Relaxed structures from a DFT study of CH2 adsorbed on Ir(111) precovered with 1.9 hfac per nm²

They can include metastable forms and reference structures, such as a clean host or a free molecule. Learned potentials proposed many of the starting structures, and made any amorphous part.

A slab (C16F18H5Ir150O6), relaxed in rev-vdW-DF2 with the first 100 atoms held:
195
Lattice="13.643 0 0 -6.8215 11.8152 0 0 0 30" pbc="T T F"
Ir 1.364 0.788 6
Ir 4.093 0.788 6
Ir 6.821 0.788 6
Ir 9.55 0.788 6
Ir 12.279 0.788 6
Ir 0 3.151 6
Ir 2.729 3.151 6
Ir 5.457 3.151 6
Ir 8.186 3.151 6
Ir 10.914 3.151 6
Ir -1.364 5.514 6
Ir 1.364 5.514 6
Ir 4.093 5.514 6
Ir 6.822 5.514 6
Ir 9.55 5.514 6
Ir -2.729 7.877 6
Ir 0 7.877 6
Ir 2.729 7.877 6
Ir 5.457 7.877 6
Ir 8.186 7.877 6
Ir -4.093 10.24 6
Ir -1.364 10.24 6
Ir 1.364 10.24 6
Ir 4.093 10.24 6
Ir 6.822 10.24 6
Ir 0 0 8.228
Ir 2.729 0 8.228
Ir 5.457 0 8.228
Ir 8.186 0 8.228
Ir 10.914 0 8.228
Ir -1.364 2.363 8.228
Ir 1.364 2.363 8.228
Ir 4.093 2.363 8.228
Ir 6.822 2.363 8.228
Ir 9.55 2.363 8.228
Ir -2.729 4.726 8.228
Ir 0 4.726 8.228
Ir 2.729 4.726 8.228
Ir 5.457 4.726 8.228
Ir 8.186 4.726 8.228
Ir -4.093 7.089 8.228
Ir -1.364 7.089 8.228
Ir 1.364 7.089 8.228
Ir 4.093 7.089 8.228
Ir 6.821 7.089 8.228
Ir -5.457 9.452 8.228
Ir -2.729 9.452 8.228
Ir 0 9.452 8.228
Ir 2.729 9.452 8.228
Ir 5.457 9.452 8.228
Ir 0 1.575 10.456
Ir 2.729 1.575 10.456
Ir 5.457 1.575 10.456
Ir 8.186 1.575 10.456
Ir 10.914 1.575 10.456
Ir -1.364 3.938 10.456
Ir 1.364 3.938 10.456
Ir 4.093 3.938 10.456
Ir 6.822 3.938 10.456
Ir 9.55 3.938 10.456
Ir -2.729 6.301 10.456
Ir 0 6.301 10.456
Ir 2.729 6.301 10.456
Ir 5.457 6.301 10.456
Ir 8.186 6.301 10.456
Ir -4.093 8.665 10.456
Ir -1.364 8.665 10.456
Ir 1.364 8.665 10.456
Ir 4.093 8.665 10.456
Ir 6.821 8.665 10.456
Ir -5.457 11.027 10.456
Ir -2.729 11.027 10.456
Ir 0 11.027 10.456
Ir 2.729 11.027 10.456
Ir 5.457 11.027 10.456
Ir 1.364 0.788 12.684
Ir 4.093 0.788 12.684
Ir 6.821 0.788 12.684
Ir 9.55 0.788 12.684
Ir 12.279 0.788 12.684
Ir 0 3.151 12.684
Ir 2.729 3.151 12.684
Ir 5.457 3.151 12.684
Ir 8.186 3.151 12.684
Ir 10.914 3.151 12.684
Ir -1.364 5.514 12.684
Ir 1.364 5.514 12.684
Ir 4.093 5.514 12.684
Ir 6.822 5.514 12.684
Ir 9.55 5.514 12.684
Ir -2.729 7.877 12.684
Ir 0 7.877 12.684
Ir 2.729 7.877 12.684
Ir 5.457 7.877 12.684
Ir 8.186 7.877 12.684
Ir -4.093 10.24 12.684
Ir -1.364 10.24 12.684
Ir 1.364 10.24 12.684
Ir 4.093 10.24 12.684
Ir 6.822 10.24 12.684
Ir -0.003 0.012 14.901
Ir 2.719 0.007 14.882
Ir 5.461 0.008 14.901
Ir 8.176 0.013 14.916
Ir 10.914 0.014 14.898
Ir 1.367 2.382 14.898
Ir 4.095 2.377 14.937
Ir 6.815 2.361 14.916
Ir 9.535 2.363 14.897
Ir 12.282 2.352 14.904
Ir 0.021 4.729 14.913
Ir 2.732 4.732 14.914
Ir 8.167 4.721 14.931
Ir 10.915 4.712 14.884
Ir -1.35 7.082 14.901
Ir 1.369 7.082 14.898
Ir 4.104 7.067 14.926
Ir 6.826 7.078 14.91
Ir 9.543 7.087 14.898
Ir -2.744 9.444 14.905
Ir 5.47 9.444 14.896
Ir 8.185 9.431 14.918
Ir 0.002 9.47 14.904
Ir 2.737 9.456 14.885
Ir 5.459 4.72 14.979
Ir -2.717 6.282 17.044
Ir -1.367 8.666 17.043
Ir 1.38 8.689 17.045
Ir -2.757 11.027 17.046
Ir 2.678 1.524 17.061
Ir 4.084 3.886 17.114
Ir 9.61 3.936 17.059
Ir -1.355 3.966 17.057
Ir 6.869 3.956 17.113
Ir -0.032 6.308 17.124
Ir 5.419 6.323 17.115
Ir -4.08 8.696 17.13
Ir 4.063 8.699 17.058
Ir -5.475 11.02 17.077
Ir 0.013 10.998 17.127
Ir 2.733 11.038 17.074
Ir 5.455 10.979 17.05
Ir 5.437 1.529 17.151
Ir -0.011 1.552 17.195
Ir 8.209 1.59 17.188
Ir 10.931 1.558 17.193
Ir 1.38 3.925 17.191
Ir 2.7 6.336 17.15
Ir 8.234 6.301 17.155
Ir 6.8 8.647 17.188
C 12.277 1.496 18.768
O 7.242 3.565 19.046
C 7.436 2.198 19.113
O 3.575 3.778 19.052
C 2.291 4.288 19.119
O 5.574 6.841 19.052
C 6.662 7.693 19.113
C 6.027 1.551 19.23
C 2.429 5.833 19.233
O 0.131 6.588 19.211
C 7.928 6.797 19.235
O -3.903 8.4 19.21
O -0.305 10.998 19.209
H 12.276 0.578 19.379
H -1.369 2.392 19.408
C 5.937 0.184 19.704
C 1.287 6.589 19.708
C 9.154 7.408 19.712
H 5.36 2.228 19.784
H 7.676 5.882 19.791
H 3.349 6.077 19.786
F 5.284 9.369 20.141
F 1.586 2.269 20.209
F 9.53 2.617 20.207
C 8.374 1.926 20.308
C 1.596 3.613 20.319
C 6.427 8.661 20.291
F 8.683 0.612 20.431
F 7.442 9.548 20.438
F 0.311 4.028 20.465
F 10.05 5.471 20.737
F 3.829 0.454 20.758
F 2.554 8.299 20.751
C 1.471 7.509 20.941
C -1.777 11.699 20.934
C -3.796 6.793 20.953
F 0.403 8.29 21.139
F -1.945 10.384 21.113
F -2.616 7.37 21.201
F 7.777 2.311 21.464
F 2.248 3.918 21.468
F 6.321 7.971 21.452
F 5.597 0.408 22.048
F 1.681 6.766 22.047
F 9.058 6.924 22.04

A slab (C16F18H5Ir150O6), relaxed in rev-vdW-DF2 with the first 100 atoms held:
195
Lattice="13.643 0 0 -6.8215 11.8152 0 0 0 30" pbc="T T F"
Ir 1.364 0.788 6
Ir 4.093 0.788 6
Ir 6.821 0.788 6
Ir 9.55 0.788 6
Ir 12.279 0.788 6
Ir 0 3.151 6
Ir 2.729 3.151 6
Ir 5.457 3.151 6
Ir 8.186 3.151 6
Ir 10.914 3.151 6
Ir -1.364 5.514 6
Ir 1.364 5.514 6
Ir 4.093 5.514 6
Ir 6.822 5.514 6
Ir 9.55 5.514 6
Ir -2.729 7.877 6
Ir 0 7.877 6
Ir 2.729 7.877 6
Ir 5.457 7.877 6
Ir 8.186 7.877 6
Ir -4.093 10.24 6
Ir -1.364 10.24 6
Ir 1.364 10.24 6
Ir 4.093 10.24 6
Ir 6.822 10.24 6
Ir 0 0 8.228
Ir 2.729 0 8.228
Ir 5.457 0 8.228
Ir 8.186 0 8.228
Ir 10.914 0 8.228
Ir -1.364 2.363 8.228
Ir 1.364 2.363 8.228
Ir 4.093 2.363 8.228
Ir 6.822 2.363 8.228
Ir 9.55 2.363 8.228
Ir -2.729 4.726 8.228
Ir 0 4.726 8.228
Ir 2.729 4.726 8.228
Ir 5.457 4.726 8.228
Ir 8.186 4.726 8.228
Ir -4.093 7.089 8.228
Ir -1.364 7.089 8.228
Ir 1.364 7.089 8.228
Ir 4.093 7.089 8.228
Ir 6.821 7.089 8.228
Ir -5.457 9.452 8.228
Ir -2.729 9.452 8.228
Ir 0 9.452 8.228
Ir 2.729 9.452 8.228
Ir 5.457 9.452 8.228
Ir 0 1.575 10.456
Ir 2.729 1.575 10.456
Ir 5.457 1.575 10.456
Ir 8.186 1.575 10.456
Ir 10.914 1.575 10.456
Ir -1.364 3.938 10.456
Ir 1.364 3.938 10.456
Ir 4.093 3.938 10.456
Ir 6.822 3.938 10.456
Ir 9.55 3.938 10.456
Ir -2.729 6.301 10.456
Ir 0 6.301 10.456
Ir 2.729 6.301 10.456
Ir 5.457 6.301 10.456
Ir 8.186 6.301 10.456
Ir -4.093 8.665 10.456
Ir -1.364 8.665 10.456
Ir 1.364 8.665 10.456
Ir 4.093 8.665 10.456
Ir 6.821 8.665 10.456
Ir -5.457 11.027 10.456
Ir -2.729 11.027 10.456
Ir 0 11.027 10.456
Ir 2.729 11.027 10.456
Ir 5.457 11.027 10.456
Ir 1.364 0.788 12.684
Ir 4.093 0.788 12.684
Ir 6.821 0.788 12.684
Ir 9.55 0.788 12.684
Ir 12.279 0.788 12.684
Ir 0 3.151 12.684
Ir 2.729 3.151 12.684
Ir 5.457 3.151 12.684
Ir 8.186 3.151 12.684
Ir 10.914 3.151 12.684
Ir -1.364 5.514 12.684
Ir 1.364 5.514 12.684
Ir 4.093 5.514 12.684
Ir 6.822 5.514 12.684
Ir 9.55 5.514 12.684
Ir -2.729 7.877 12.684
Ir 0 7.877 12.684
Ir 2.729 7.877 12.684
Ir 5.457 7.877 12.684
Ir 8.186 7.877 12.684
Ir -4.093 10.24 12.684
Ir -1.364 10.24 12.684
Ir 1.364 10.24 12.684
Ir 4.093 10.24 12.684
Ir 6.822 10.24 12.684
Ir 0.008 0.004 14.889
Ir 5.455 0.011 14.91
Ir 8.17 0.012 14.913
Ir 10.917 0.001 14.89
Ir -1.357 2.363 14.887
Ir 1.379 2.376 14.931
Ir 6.813 2.364 14.909
Ir 9.534 2.358 14.897
Ir 0.022 4.735 14.921
Ir 2.734 4.734 14.916
Ir 8.168 4.728 14.928
Ir 10.916 4.72 14.88
Ir -1.351 7.084 14.905
Ir 1.367 7.085 14.897
Ir 4.105 7.075 14.928
Ir 6.824 7.082 14.914
Ir 9.542 7.089 14.901
Ir 5.473 9.444 14.896
Ir 8.19 9.439 14.923
Ir -2.749 9.45 14.909
Ir -0.003 9.471 14.903
Ir 2.738 9.459 14.881
Ir -4.095 11.806 14.855
Ir 4.094 2.372 14.955
Ir 5.455 4.723 14.983
Ir -2.717 6.275 17.044
Ir -1.367 8.67 17.045
Ir 1.383 8.694 17.04
Ir 2.7 1.548 17.096
Ir -0.044 1.589 17.075
Ir 5.482 1.555 17.146
Ir 10.921 1.57 17.073
Ir -1.359 3.921 17.073
Ir 4.08 3.899 17.134
Ir 9.607 3.941 17.058
Ir 6.871 3.963 17.113
Ir -0.036 6.306 17.124
Ir 2.699 6.349 17.143
Ir 5.416 6.332 17.114
Ir -4.078 8.653 17.116
Ir 4.063 8.718 17.058
Ir -2.719 11.001 17.122
Ir 0.012 11.003 17.128
Ir 2.744 11.049 17.068
Ir 5.461 11.043 17.073
Ir 8.209 1.603 17.192
Ir 1.374 3.94 17.207
Ir 8.225 6.303 17.156
Ir 6.79 8.656 17.189
Ir -5.526 11.004 17.154
C -4.106 11.666 18.467
H 2.746 1.073 18.804
O 7.257 3.582 19.049
C 7.465 2.22 19.111
O 3.576 3.839 19.078
C 2.289 4.338 19.134
O 5.568 6.839 19.051
C 6.653 7.694 19.116
C 6.059 1.555 19.235
C 2.421 5.887 19.23
O 0.12 6.628 19.203
C 7.92 6.799 19.238
O -3.915 8.403 19.204
O -0.237 11.012 19.218
H -4.158 11.293 19.504
C 6.024 0.196 19.738
C 1.275 6.642 19.7
C 9.144 7.411 19.714
H 5.396 2.229 19.796
H 7.668 5.884 19.794
H 3.34 6.138 19.78
F 5.284 9.374 20.148
F 9.585 2.63 20.155
C 8.425 1.952 20.29
F 1.538 2.339 20.262
C 1.581 3.692 20.346
C 6.412 8.65 20.304
F 8.725 0.639 20.424
F 0.308 4.128 20.488
F 7.44 9.52 20.481
F 2.526 8.37 20.731
F 10.021 5.485 20.777
C 1.452 7.569 20.928
C -3.811 6.813 20.965
F -2.038 10.443 21.043
F 0.376 8.339 21.125
C -1.546 11.693 21.057
F 4.24 0.733 21.237
F -2.624 7.384 21.198
F 7.854 2.358 21.453
F 2.245 3.994 21.488
F 6.283 7.944 21.454
F 1.672 6.835 22.038
F 6.112 0 22.104
F 9.048 6.978 22.05

A slab (C16F18H5Ir150O6), relaxed in rev-vdW-DF2 with the first 100 atoms held:
195
Lattice="13.643 0 0 -6.8215 11.8152 0 0 0 30" pbc="T T F"
Ir 1.364 0.788 6
Ir 4.093 0.788 6
Ir 6.821 0.788 6
Ir 9.55 0.788 6
Ir 12.279 0.788 6
Ir 0 3.151 6
Ir 2.729 3.151 6
Ir 5.457 3.151 6
Ir 8.186 3.151 6
Ir 10.914 3.151 6
Ir -1.364 5.514 6
Ir 1.364 5.514 6
Ir 4.093 5.514 6
Ir 6.822 5.514 6
Ir 9.55 5.514 6
Ir -2.729 7.877 6
Ir 0 7.877 6
Ir 2.729 7.877 6
Ir 5.457 7.877 6
Ir 8.186 7.877 6
Ir -4.093 10.24 6
Ir -1.364 10.24 6
Ir 1.364 10.24 6
Ir 4.093 10.24 6
Ir 6.822 10.24 6
Ir 0 0 8.228
Ir 2.729 0 8.228
Ir 5.457 0 8.228
Ir 8.186 0 8.228
Ir 10.914 0 8.228
Ir -1.364 2.363 8.228
Ir 1.364 2.363 8.228
Ir 4.093 2.363 8.228
Ir 6.822 2.363 8.228
Ir 9.55 2.363 8.228
Ir -2.729 4.726 8.228
Ir 0 4.726 8.228
Ir 2.729 4.726 8.228
Ir 5.457 4.726 8.228
Ir 8.186 4.726 8.228
Ir -4.093 7.089 8.228
Ir -1.364 7.089 8.228
Ir 1.364 7.089 8.228
Ir 4.093 7.089 8.228
Ir 6.821 7.089 8.228
Ir -5.457 9.452 8.228
Ir -2.729 9.452 8.228
Ir 0 9.452 8.228
Ir 2.729 9.452 8.228
Ir 5.457 9.452 8.228
Ir 0 1.575 10.456
Ir 2.729 1.575 10.456
Ir 5.457 1.575 10.456
Ir 8.186 1.575 10.456
Ir 10.914 1.575 10.456
Ir -1.364 3.938 10.456
Ir 1.364 3.938 10.456
Ir 4.093 3.938 10.456
Ir 6.822 3.938 10.456
Ir 9.55 3.938 10.456
Ir -2.729 6.301 10.456
Ir 0 6.301 10.456
Ir 2.729 6.301 10.456
Ir 5.457 6.301 10.456
Ir 8.186 6.301 10.456
Ir -4.093 8.665 10.456
Ir -1.364 8.665 10.456
Ir 1.364 8.665 10.456
Ir 4.093 8.665 10.456
Ir 6.821 8.665 10.456
Ir -5.457 11.027 10.456
Ir -2.729 11.027 10.456
Ir 0 11.027 10.456
Ir 2.729 11.027 10.456
Ir 5.457 11.027 10.456
Ir 1.364 0.788 12.684
Ir 4.093 0.788 12.684
Ir 6.821 0.788 12.684
Ir 9.55 0.788 12.684
Ir 12.279 0.788 12.684
Ir 0 3.151 12.684
Ir 2.729 3.151 12.684
Ir 5.457 3.151 12.684
Ir 8.186 3.151 12.684
Ir 10.914 3.151 12.684
Ir -1.364 5.514 12.684
Ir 1.364 5.514 12.684
Ir 4.093 5.514 12.684
Ir 6.822 5.514 12.684
Ir 9.55 5.514 12.684
Ir -2.729 7.877 12.684
Ir 0 7.877 12.684
Ir 2.729 7.877 12.684
Ir 5.457 7.877 12.684
Ir 8.186 7.877 12.684
Ir -4.093 10.24 12.684
Ir -1.364 10.24 12.684
Ir 1.364 10.24 12.684
Ir 4.093 10.24 12.684
Ir 6.822 10.24 12.684
Ir 5.457 0.004 14.939
Ir 8.172 0.009 14.907
Ir 10.93 0.007 14.898
Ir -1.354 2.375 14.896
Ir 1.376 2.356 14.914
Ir 4.092 2.351 14.898
Ir 6.804 2.361 14.88
Ir 9.549 2.356 14.89
Ir -2.721 4.726 14.904
Ir -0.018 4.724 14.908
Ir 2.729 4.723 14.884
Ir 5.462 4.728 14.888
Ir 8.184 4.726 14.882
Ir -4.083 7.105 14.931
Ir -1.371 7.082 14.904
Ir 1.354 7.088 14.89
Ir 4.093 7.098 14.887
Ir 6.83 7.107 14.895
Ir -5.448 9.463 14.913
Ir -0.019 9.455 14.929
Ir 2.731 9.475 14.929
Ir 5.474 9.462 14.914
Ir -6.813 11.807 14.912
Ir -2.733 9.446 14.972
Ir -4.086 11.814 14.965
Ir -0.012 1.585 17.045
Ir 2.716 1.613 17.128
Ir 10.906 1.569 17.134
Ir -1.357 3.893 17.124
Ir 6.823 3.915 17.059
Ir 1.377 3.963 17.06
Ir 4.101 3.986 17.051
Ir 9.512 3.954 17.052
Ir -2.744 6.253 17.146
Ir 2.734 6.289 17.072
Ir 5.457 6.298 17.077
Ir 8.158 6.252 17.057
Ir -4.099 8.616 17.119
Ir 1.414 8.636 17.057
Ir 4.108 8.625 17.068
Ir -1.329 8.653 17.098
Ir 0.002 11.022 17.125
Ir 2.733 10.976 17.126
Ir 5.454 11.001 17.113
Ir 5.452 1.599 17.172
Ir 8.181 1.598 17.167
Ir 0.015 6.296 17.174
Ir 6.838 8.633 17.191
Ir -5.482 11.044 17.174
Ir -2.702 11.034 17.178
C 9.552 0.898 18.506
H 2.715 11.495 18.831
O -0.893 8.245 19.027
C 4.563 1.309 19.107
O 3.264 1.763 19.055
C -0.733 6.875 19.094
O -4.625 8.487 19.059
C 7.723 8.969 19.116
O -1.687 3.899 19.215
C -2.154 6.267 19.227
O -0.031 10.872 19.21
O 5.53 11.251 19.202
C -5.816 10.519 19.255
C -2.335 11.558 19.258
H 9.59 1.266 19.545
C -2.272 4.906 19.697
C 6.667 11.239 19.737
H -2.804 6.962 19.777
C -1.135 10.935 19.796
H -4.934 10.751 19.864
H -3.202 11.327 19.89
F 5.314 3.406 20.009
F 7.016 6.917 20.14
F 1.352 7.28 20.207
C 5.249 2.078 20.26
F 0.561 5.244 20.308
C 0.218 6.553 20.269
C 7.022 8.259 20.292
F 5.738 8.666 20.444
F 6.517 1.644 20.485
F 9.926 3.371 20.82
C 10.489 4.593 20.931
C -0.045 0.262 21.036
F 1.133 0.919 21.07
F 12.605 1.16 21.12
F 9.503 5.497 21.072
C -1.18 10.319 21.218
F -2.2 9.434 21.293
F 4.553 1.928 21.408
F -0.389 6.838 21.451
F 7.672 8.529 21.453
F -0.035 9.706 21.528
F -2.393 4.607 22.045
F -1.41 11.282 22.137
F 6.713 11.263 22.112

A slab (C16F18H5Ir150O6), relaxed in rev-vdW-DF2 with the first 100 atoms held:
195
Lattice="13.643 0 0 -6.8215 11.8152 0 0 0 30" pbc="T T F"
Ir 1.364 0.788 6
Ir 4.093 0.788 6
Ir 6.821 0.788 6
Ir 9.55 0.788 6
Ir 12.279 0.788 6
Ir 0 3.151 6
Ir 2.729 3.151 6
Ir 5.457 3.151 6
Ir 8.186 3.151 6
Ir 10.914 3.151 6
Ir -1.364 5.514 6
Ir 1.364 5.514 6
Ir 4.093 5.514 6
Ir 6.822 5.514 6
Ir 9.55 5.514 6
Ir -2.729 7.877 6
Ir 0 7.877 6
Ir 2.729 7.877 6
Ir 5.457 7.877 6
Ir 8.186 7.877 6
Ir -4.093 10.24 6
Ir -1.364 10.24 6
Ir 1.364 10.24 6
Ir 4.093 10.24 6
Ir 6.822 10.24 6
Ir 0 0 8.228
Ir 2.729 0 8.228
Ir 5.457 0 8.228
Ir 8.186 0 8.228
Ir 10.914 0 8.228
Ir -1.364 2.363 8.228
Ir 1.364 2.363 8.228
Ir 4.093 2.363 8.228
Ir 6.822 2.363 8.228
Ir 9.55 2.363 8.228
Ir -2.729 4.726 8.228
Ir 0 4.726 8.228
Ir 2.729 4.726 8.228
Ir 5.457 4.726 8.228
Ir 8.186 4.726 8.228
Ir -4.093 7.089 8.228
Ir -1.364 7.089 8.228
Ir 1.364 7.089 8.228
Ir 4.093 7.089 8.228
Ir 6.821 7.089 8.228
Ir -5.457 9.452 8.228
Ir -2.729 9.452 8.228
Ir 0 9.452 8.228
Ir 2.729 9.452 8.228
Ir 5.457 9.452 8.228
Ir 0 1.575 10.456
Ir 2.729 1.575 10.456
Ir 5.457 1.575 10.456
Ir 8.186 1.575 10.456
Ir 10.914 1.575 10.456
Ir -1.364 3.938 10.456
Ir 1.364 3.938 10.456
Ir 4.093 3.938 10.456
Ir 6.822 3.938 10.456
Ir 9.55 3.938 10.456
Ir -2.729 6.301 10.456
Ir 0 6.301 10.456
Ir 2.729 6.301 10.456
Ir 5.457 6.301 10.456
Ir 8.186 6.301 10.456
Ir -4.093 8.665 10.456
Ir -1.364 8.665 10.456
Ir 1.364 8.665 10.456
Ir 4.093 8.665 10.456
Ir 6.821 8.665 10.456
Ir -5.457 11.027 10.456
Ir -2.729 11.027 10.456
Ir 0 11.027 10.456
Ir 2.729 11.027 10.456
Ir 5.457 11.027 10.456
Ir 1.364 0.788 12.684
Ir 4.093 0.788 12.684
Ir 6.821 0.788 12.684
Ir 9.55 0.788 12.684
Ir 12.279 0.788 12.684
Ir 0 3.151 12.684
Ir 2.729 3.151 12.684
Ir 5.457 3.151 12.684
Ir 8.186 3.151 12.684
Ir 10.914 3.151 12.684
Ir -1.364 5.514 12.684
Ir 1.364 5.514 12.684
Ir 4.093 5.514 12.684
Ir 6.822 5.514 12.684
Ir 9.55 5.514 12.684
Ir -2.729 7.877 12.684
Ir 0 7.877 12.684
Ir 2.729 7.877 12.684
Ir 5.457 7.877 12.684
Ir 8.186 7.877 12.684
Ir -4.093 10.24 12.684
Ir -1.364 10.24 12.684
Ir 1.364 10.24 12.684
Ir 4.093 10.24 12.684
Ir 6.822 10.24 12.684
Ir 2.723 0.004 14.88
Ir 5.46 0.007 14.899
Ir 8.181 0.003 14.935
Ir 13.642 0 14.888
Ir 1.365 2.38 14.899
Ir 4.1 2.38 14.929
Ir 6.814 2.363 14.914
Ir 9.533 2.351 14.901
Ir 12.274 2.358 14.895
Ir 0.017 4.736 14.915
Ir 2.729 4.734 14.911
Ir 8.17 4.723 14.929
Ir 10.916 4.717 14.882
Ir -1.347 7.083 14.904
Ir 1.372 7.086 14.91
Ir 4.1 7.073 14.933
Ir 6.827 7.081 14.91
Ir 9.546 7.088 14.899
Ir -2.739 9.442 14.906
Ir 5.466 9.441 14.9
Ir 8.187 9.432 14.914
Ir 0.013 9.465 14.919
Ir 2.726 9.46 14.883
Ir 4.091 11.808 14.886
Ir 5.457 4.726 14.978
Ir -2.717 6.276 17.043
Ir -1.369 8.661 17.049
Ir 4.109 8.69 17.036
Ir -2.769 11.033 17.043
Ir 2.69 1.529 17.058
Ir 5.428 1.546 17.145
Ir -0.017 1.568 17.08
Ir 10.912 1.554 17.079
Ir -1.36 3.915 17.07
Ir 4.076 3.892 17.111
Ir 9.605 3.939 17.06
Ir 6.87 3.961 17.11
Ir -0.033 6.31 17.126
Ir 5.422 6.327 17.119
Ir -4.076 8.696 17.128
Ir 1.376 8.697 17.138
Ir -5.486 11.031 17.075
Ir -0.035 11.027 17.109
Ir 5.463 11.04 17.069
Ir 8.187 1.607 17.203
Ir 1.374 3.914 17.188
Ir 2.701 6.322 17.153
Ir 8.233 6.307 17.15
Ir 6.81 8.662 17.192
Ir 2.742 11.047 17.187
C 2.273 9.716 18.711
O 7.219 3.586 19.048
O 3.568 3.773 19.05
C 7.406 2.217 19.121
C 2.279 4.263 19.11
O 5.582 6.851 19.055
C 6.676 7.697 19.116
C 5.991 1.581 19.232
C 2.395 5.817 19.237
O 0.088 6.523 19.215
C 7.937 6.796 19.232
O -3.893 8.397 19.208
H 3.124 9.237 19.232
O -0.383 11.024 19.192
H 1.567 10.116 19.452
C 5.884 0.218 19.703
C 1.224 6.506 19.749
C 9.169 7.398 19.704
H 5.325 2.264 19.779
H 7.683 5.879 19.785
H 3.305 6.058 19.805
F 1.578 2.212 20.137
F 9.541 2.542 20.169
F 5.311 9.367 20.177
C 8.337 1.953 20.323
C 1.573 3.554 20.286
C 6.457 8.654 20.307
F 0.285 3.949 20.428
F 8.547 0.628 20.528
F 7.472 9.536 20.453
F 10.044 5.445 20.719
F 3.774 0.442 20.756
C -3.772 6.771 20.934
C -1.812 11.741 20.946
C 1.294 7.264 21.101
F 0.435 8.296 21.118
F -2.576 7.327 21.159
F -1.927 10.427 21.173
F 2.539 7.743 21.318
F 2.214 3.833 21.45
F 7.785 2.451 21.457
F 6.359 7.951 21.461
F 5.548 0.511 22.037
F 9.105 6.922 22.034
F 0.98 6.428 22.11
